First-principles data

formula & space group & case & functional & result \\
\hline
La$_{5}$YSe$_{4}$ & I4/m, #87 & - & PET-OMat-S (machine-learned potential) & C$_{44}$ 8.38 GPa; Poisson's ratio (Voigt–Reuss–Hill average) 0.340; longitudinal wave velocity of the polycrystalline aggregate 3.501 km s⁻¹; shear sound speed (polycrystalline) 1.724 km s⁻¹; θ$_{D}$ from elastic constants 185.5 K \\
Pd$_{4}$Ag$_{2}$ZnGa & P4/mmm, #123 & on the lattice of Pd4Ag2ZnHg & optB86b-vdW & N(E) within ~0.2 eV of E$_{F}$ 0.297 states/eV per atom \\